Computed values

At the ωB97X-D3(BJ) level, gaseous W(CO)4(CNMe)⁻ (doublet, anion of: tetracarbonyl(methyl isocyanide)tungsten) shows a maximum Hirshfeld spin on an individual carbonyl ligand of 0.20 and a Hirshfeld spin population on the methyl isocyanide ligand of 0.30. At the ωB97X-D3(BJ) level, gaseous Fe(CO)3(CNMe)⁻ (doublet, anion of: tricarbonyl(methyl isocyanide)iron) shows a maximum Hirshfeld spin on an individual carbonyl ligand of 0.05 and a Hirshfeld spin population on the methyl isocyanide ligand of -0.02.